First-principles data

Task: estimate the MS1 result for TaIrCoAl in R3m, No. 160.
Answer: computed largest gap near EF 0.436 eV and computed energy gap between occupied and unoccupied states 0.436 eV

Q: What does N12 give for SrCaCu2O4 in I4/mmm, No. 139?
A: The mean atomic volume is 12.3 A^3/atom.

Task: estimate the HSE06 result for a (110) film of TiRu2Si (about 15 Å thick, with Ge for the outermost Si).
Answer: computed VBM–CBM gap 0.00 eV

Task: estimate the PET-OMat-S (machine-learned potential) result for HfIrGe in P63mc, No. 186.
Answer: ΔHf -0.76 eV per atom

Task: estimate the MS0 result for the (100) facet of Gd2Au2Sn in P4/mbm, No. 127 (thickness t = 3.9 Å) (remark: doubtful: it includes the strain energy of another functional's geometry).
Answer: specific surface energy 1.20 J/m²

Task: estimate the r2SCAN result for a neutral Ba vacancy (11-fold site) in Ba2SiS4 in P21/m (28-atom cell).
Answer: average nearest-neighbor outward relaxation at the defect site 0.048 Å and largest displacement magnitude among host-lattice atoms 0.236 Å

Task: estimate the HSE06 result for the (100) facet of Ga3AlP3As in Pmm2, No. 25 (thickness t = 9.7 Å).
Answer: computed minimum vertical band gap 2.033 eV

Task: estimate the rev-vdW-DF2 result for neutral silver on the platinum site in MgPtPdAg in Pmmm, No. 47 (32 atoms/cell).
Answer: DOS near EF (about ±0.4 eV) 0.376 states/eV per atom

Q: What does HSE06 give for MgGaAlSe2Te2 in C2, No. 5?
A: The GH is 18.66 GPa, the Young's modulus (Voigt–Reuss–Hill average) is 47.41 GPa, the Poisson's ratio νH in the Hill approximation is 0.270, the vL (polycrystal) is 3.681 km/s, the polycrystalline shear wave velocity is 2.066 km/s and the θD from elastic constants is 222.8 K.

Task: estimate the PBEsol result for Sc3Ni3LiZn2Al3 in Imm2, No. 44.
Answer: mean atomic volume 14.3 A^3/atom

Task: estimate the r2SCAN result for the (11-20) facet of TaNb2C2 in R-3m, No. 166 (thickness t = 4.7 Å).
Answer: average nearest-neighbor distance 2.071 Å, slab thickness between the outermost nuclei 3.064 Å and shortest interatomic distance d_min 2.009 Å

Task: estimate the HSE06 result for a gold-on-platinum substitution in SrMgHfPt2 in I-4m2, No. 119 (substitution level 1/10).
Answer: substitutional energy 1.24 eV

Q: What does HSE06 give for Sc2Rh4Pt2B in I4/mmm, No. 139?
A: The computed VBM–CBM gap is 0.00 eV.

Q: What does AM05 give for a slab model of the (010) surface of Cs4RuO4 (with a thickness of about 13 Å, orientation given in the ordered crystal's own axes)?
A: The EA is 2.21 eV.

As measured, CuAl2O4 (Fd-3m) has a = 8.079 Å (spinel, quenched from 1173 K, X-ray diffraction).
Q: What does PBEsol give for CuAl2O4 in Fd-3m, No. 227?
A: The a-axis lattice constant is 8.079 Å.

Task: estimate the rev-vdW-DF2 result for an antimony-on-tellurium substitution in HfTaSe3Te in P3m1, No. 156 (substitution level 1/4) (remark: doubtful: it includes the strain energy of another functional's geometry).
Answer: substitutional energy 0.82 eV

Task: estimate the PBEsol result for a neutral missing oxygen atom in rhombohedral KNbO3 in R3m, No. 160 (35-atom cell, chemical potentials of the pure elements).
Answer: ΔEf 4.66 eV

Q: What does PBEsol give for the neutral carbon interstitial in HfWMo2Si8 in Cmmm, No. 65 (24 atoms/cell)?
A: The DOS near EF (about ±0.4 eV) is 0.288 states/eV per atom.

Q: What does r2SCAN give for Hg4ZnSe2Te3 in Imm2, No. 44?
A: The mean atomic volume is 31.6 A^3/atom.

Q: What does HSE03 give for PtGeS2Se in C2/m, No. 12?
A: The computed largest gap near EF is 1.606 eV and the computed energy gap between occupied and unoccupied states is 1.606 eV.

Task: estimate the r2SCAN+D3(BJ) result for neutral antimony on the indium site (site 3 of 3) in In2GaAlSb4 in P-4m2, No. 115 (32 atoms/cell).
Answer: total magnetization of the cell 0.000 Bohr magnetons and largest single-site spin moment (m_max) 0.000 Bohr magnetons

Task: estimate the PBEsol+DMFT result for a neutral missing titanium atom in Ti2Rh6B in Fm-3m, No. 225 (36 atoms/cell).
Answer: highest long-lived on-site d-electron moment in the paramagnetic (PM) phase 0.087 Bohr magnetons and maximum equal-time d-shell moment 1.554 Bohr magnetons

Q: What does PBEsol+DMFT give for YFe2CoC in P4/mmm, No. 123?
A: The computed VBM–CBM gap is 0.00 eV.

Q: What does r2SCAN give for Na3Li2SbO5 in Cm, No. 8 (remark: doubtful)?
A: The hole eff. mass (directional harmonic avg.) is 4.134 m0.